Simulation summary

- PtPdSi (Amm2), neutral Pd-on-Pt antisite (4-fold site), 36-atom cell: DFT-PBEsol average outward movement of the atoms coordinating the defect site 0.006 Å, maximum displacement of a host atom from its unrelaxed position 0.044 Å
- MgLiP (P-62m), (10-10) slab, 22.7 Å film: RPBE (remark: doubtful: it includes the strain energy of another functional's geometry) surface energy γ 0.81 J m⁻²
- Ga3Al2As4Sb (Cm), C substituting for As (site 2 of 4), 1 in 12: DFT-PBEsol unit-cell edge length a 6.924 Å, lattice constant b 4.007 Å, unit-cell parameter c 16.73 Å, mean distance between the dopant and its 4 nearest neighbours 2.031 Å, volume change per atom -4.630 %
- YHfFe4 (F-43m): DFT-PBEsol N(E) within ~0.4 eV of EF 0.826 states/eV per atom, spin polarization near the Fermi level -2.95 %, maximum site-projected spin moment 1.789 μ_B
- montroydite (mercury monoxide) (Pnma), F on the O site, 1 in 16: r²SCAN+D4 (remark: doubtful: it includes the strain energy of another functional's geometry) substitution energy -0.78 eV
- zinc blende cadmium monosulfide, neutral H at an interstitial site, 32-atom cell, S-rich: DFT-PBEsol formation energy E_f 1.64 eV
- bulk Janus 3R-MoSSe, two-dimensional (2D) nanosheet, 3 layers: PBE+rVV10L (remark: doubtful) electron affinity 5.58 eV
- LaFe2Ge2 (I4/mmm): DFT-PBE unit-cell edge length a 4.143 Å, unit-cell parameter c 10.18 Å, ρ_calc 7.527 g/cm^3, mean distance to the closest neighbouring atom 2.535 Å, separation of the closest pair of atoms 2.354 Å [lab value: a = 4.11, c = 10.581 Å (CeAl2Ga2 type)]